formula & system & method & remark & dielectric constant along b between fields of ±1 MV/cm & induced polarization along b at 1 MV/cm (stiffer sense) [μC/cm²] & energy storage density at 1 MV/cm along b, in the stiffer direction [J/cm³] & b-axis polarization induced by a 1 MV/cm field of the softer polarity [μC/cm²] & stored energy density U under an electric field of 1 MV/cm in the more polarizable sense along b [J/cm³] \\
\hline
perovskite SrTiO3 with 1 Ca for Sr and 1 Hf for Ti in 8 formula units & one quasi-random cell, stress-free, space group P1, pseudocubic axes a ≤ b ≤ c, single domain at 0 K and fixed strain & DFT (PBEsol) & the same calculation in r2SCAN+rVV10 missed its lab check; the perovskite cell's tilts and polarity may come from its cation order; seems to include a switch that may be irreversible; the cell is polar, so this may be a frozen ferroelectric's response; omits the quantum motion that keeps real SrTiO3 non-polar & 203 & 8.26 & 3.68 & 27.50 & 7.02 \\